Si(100)-(2×1), with one OH and one H on each dimer, and every OH on the same side of the row, band of the Si-O stretch of O bonded to Hf and Si (mixed with the Hf-O stretch of O bonded to Hf and Si; one mode per cell) at the reacting site after the step O-H* + Hf(NEtMe)4 → O-Hf(NEtMe)3* + HNEtMe, 1.2 nm² cell by r²SCAN+rVV10 (remark: the product may have lower forms) => share of the named motion in the band 62 %
amorphous ZrSiO<sub>4</sub> network, one Kr atom, at one cell's bottleneck, in a ring of 2 Zr, 4 Si and 6 O atoms, centred 1.66 Å from the nearest atom of the undisturbed glass, closest contact Kr to O 2.57 Å by r²SCAN+rVV10 (remark: not checked against measurements; a learned potential made the glass; bonds of the glass change) => barrier to permeation (highest point of the easiest path through the glass, relative to the free gas) 4.28 eV, barrier to diffusion (highest point of the easiest path through the glass, relative to the lowest site) 3.45 eV, zero-point correction to the barrier to permeation 0.02 eV
ZnO, V<sub>O</sub>-Na<sub>Zn</sub> pair, charge 0, spin 1/2, about Cs symmetry, nucleus: Na with 3 O at 2.16 to 2.18 Å, part of the defect, 3.27 Å from the atom with the most spin by DD-PBE0 on HSE06 geometries (remark: this charge is never the stable one) => quadrupole coupling eQVzz/h of ²³Na 5.36 MHz, net spin on the atom (in its Voronoi cell) 0.093 electrons
amorphous In-Zn-O with In:Zn = 1:5, Zn atom (neighbours O at 1.91, 1.95, 1.98 and 2.02 Å; nearest metal Zn at 2.66 Å; 3.19 Å from the defect) at an O vacancy (charge +2; the missing O was bonded to 2 In and 2 Zn; nearest metals In at 2.2 Å, Zn at 2.2 Å, In at 2.4 Å, Zn at 2.5 Å and Zn at 3.2 Å) by HSE06 ΔSCF on r²SCAN geometries (remark: not checked against measurements; a learned potential made the glass; the structure isn't a minimum in HSE06; without the cell's charged background, about 0.2 eV higher per unit of positive charge) => core-level Zn 2p binding-energy shift (relative to its element's mean in the defect-free film) 0.12 eV
amorphous multicomponent oxide with In, Ga and Zn cations in a mole ratio of 2:1:2, O atom (neighbours Zn at 1.95 Å (which has 5 O), Ga at 1.95 Å (5 O), In at 2.06 Å (6 O); 2.4 Å from the defect) at interstitial H (charge -1; as H on metal; nearest metals Ga at 1.7 Å, In at 1.8 Å, Zn at 3.0 Å, In at 3.0 Å and Zn at 3.1 Å) by DFT-r2SCAN (remark: such values missed their lab check; a learned potential made the glass; usually not the lowest form at this charge; includes a lasting rearrangement of the glass) => quadrupole coupling C_Q of ¹⁷O 5.10 MHz, field-gradient asymmetry η 0.42
Co (#225), Mn_Co–F_Co pair (with F off-center), 108-site supercell, 4.25 Å apart, on lattice sites 3.51 Å apart, sharing no host neighbours, F beside 4 Co by DFT-r2SCAN => shortest F-Co distance 2.09 Å, displacement of F off the lattice site 0.74 Å
Ir (Fm-3m), Si-O pair (Si on Ir's site and O off-centre on a vacant Ir site), 108-site supercell by PBEsol on rescaled r²SCAN geometries (remark: not checked against measurements; may include binding to the vacancy beside O; the interaction reaches far, so further shells and periodic images may matter; only an order of magnitude, with no vibrational entropy) => log10 of the equilibrium pairing constant (the pairs' concentration over the product of the lone atoms', all per host atom, in dilute solution at 100 °C) 17.1, log10 of the equilibrium pairing constant (the pairs' concentration over the product of the lone atoms', all per host atom, in dilute solution at 400 °C) 9.7
amorphous InGaZnO4 (cooled at 270 K/ps), O atom (bonded to 1 In and 3 Zn; 3.78 Å from the defect) at two interstitial H from a split H2 (charge 0; as one H on metal and a hydroxyl; the metals nearest to either H are Zn at 1.7 Å, In at 2.1 Å, Zn at 2.5 Å, Zn at 2.5 Å and In at 2.7 Å) by DFT-r2SCAN (remark: such values missed their lab check; a learned potential made the glass) => quadrupole coupling C_Q of ¹⁷O 2.63 MHz, field-gradient asymmetry η 0.77
HfZrO4 (Cmmm), Co on Hf's site by DD-RSH-CAM (remark: less sure for a partly filled d or f shell; the carriers may be the host's own; a charge may not be stable; this method missed its lab check) => transition level above valence band (+3/+1) 1.34 eV, transition level below conduction band (+3/+1) 5.18 eV
O vacancy with extra H and F, near the a-HfO<sub>2</sub>/a-SiO<sub>2</sub> interface, 1.2 Å into the amorphous HfO2 from interface 1 by TASK (remark: one site in one model; a metastable level in HSE06; the same calculation in HSE06 missed its lab check) => transition level above valence band of amorphous HfO2 (+2/+1) 4.17 eV, transition level above valence band of amorphous HfO2 (+1/0) 1.22 eV
reaction Cu(CH3)* → Cu* + CH3* on Al/Cu-terminated η2-CuAl(001) (axes b < c < a) by rev-vdW-DF2 => Cu-C distance in the transition state (breaking bond) 3.36 Å, magnitude of the transition state's imaginary frequency (rigid slab) 52 cm-1, net Bader charge on the adsorbate in the transition state -1.27 e, zero-point correction to the forward barrier -0.01 eV
4H-SiC (#186), P<sub>Si</sub>-Cl<sub>C</sub> pair, 4H polytype, charge +2, on the C site with 4 Si at 1.89 Å and the Si site with 4 C at 1.89 to 1.90 Å by DFT-r2SCAN (remark: such values missed their lab check) => initial-state C 1s binding-energy shift from the perfect crystal (mean over 2 atoms 2.1 Å from the defect's centre) 1.23 eV, initial-state C 1s binding-energy shift from the perfect crystal (one atom 2.2 Å from the defect's centre) 1.49 eV, initial-state Si 2p binding-energy shift from the perfect crystal (one atom 3.0 Å from the defect's centre, the lower in value of 2 sorts there) 1.03 eV, initial-state Si 2p binding-energy shift from the perfect crystal (mean over 3 atoms 3.0 Å from the defect's centre, the higher in value of 2 sorts there) 1.62 eV, initial-state C 1s binding-energy shift from the perfect crystal (one atom 3.4 Å from the defect's centre, the lower in value of 2 sorts there) 0.97 eV, initial-state C 1s binding-energy shift from the perfect crystal (one atom 3.4 Å from the defect's centre, the higher in value of 2 sorts there) 1.05 eV
hydroxyl-terminated monoclinic-phase ZrO<sub>2</sub>(001) carrying 7.5 bridging OH groups per nm², after 7.5 OH groups per nm² were each replaced by one Br, 1.07 nm² cell by r²SCAN+rVV10 (remark: from a provisional projection) => mean Br-Zr ICOHP (added Br bonded to 2 Zr) -2.71 eV, mean Br-Zr bond order ICOBI (added Br bonded to 2 Zr) 0.49
near-interface As vacancy in Al<sub>2</sub>O<sub>3</sub>/In<sub>0.5</sub>Ga<sub>0.5</sub>As(110), 3.1 Å into the In0.5Ga0.5As from interface 1, the upper (110) face of In0.5Ga0.5As against Al2O3, at a site bonded to 2 Ga + 2 In by DFT-r2SCAN (remark: one site in one model; one charge is only metastable; not converged with the cell's size; the same calculation in HSE06 missed its lab check) => transition level above valence band of In0.5Ga0.5As (+3/+1) -0.34 eV, transition level above valence band of In0.5Ga0.5As (+2/+1) -0.42 eV
GaSb (#216), primary Sb recoil, bonded to 4 Ga, 144-atom cell at 0 K, kicked along [-0.2 -1 -0.57], 29° from pointing at a bonded neighbour, on a line that passes 1.3 Å from the Ga atom 2.3 Å ahead by r²SCAN molecular dynamics (remark: not checked against measurements; from the kinematics of one head-on collision with a free atom) => minimum H ion energy to give the threshold recoil (for any lasting damage) 421 eV, minimum He ion energy to give the threshold recoil (for any lasting damage) 111 eV, minimum B ion energy to give the threshold recoil (for any lasting damage) 45.7 eV, minimum F ion energy to give the threshold recoil (for any lasting damage) 29.3 eV, minimum Ar ion energy to give the threshold recoil (for any lasting damage) 18.4 eV, minimum As ion energy to give the threshold recoil (for any lasting damage) 14.5 eV
an O vacancy near the interface of Al2SiO5 on GaN(0001), 3.0 Å into the amorphous Al2SiO5 from interface 1, the Ga face, (0001), of GaN against Al2SiO5, total charge +1, reaction: H in the O vacancy → the vacancy + H on a nearby anion by HSE06 + transition-state theory with a kT/h prefactor (remark: one path at one site in one model; not checked against measurements) => log10 of the zero-point-corrected forward rate per second (at 125 °C) -11.3, log10 of the zero-point-corrected forward rate per second (at 400 °C) -1.2